DFT results

We ran r2SCAN meta-GGA on Sr2IrSiSe6 (P-1) and found that its ρ is 5.44 g/cm³, its E_hull (compound itself excluded from the hull) is 60 meV atom⁻¹ and its atomisation energy per atom is 4.25 eV atom⁻¹. We ran r2SCAN+U on Cu2ZnO4 (I4_1/amd) and found that its ρ is 5.59 g/cm³ and its E_hull (compound itself excluded from the hull) is 75 meV atom⁻¹.